Computed values

Compound  System  Functional  Total magnetic moment per cell [μB]  Largest on-site spin moment [μB]
half-Heusler AsCoTi  neutral Ti vacancy (VTi), 24-atom cell  DFT-PBEsol  2  0.539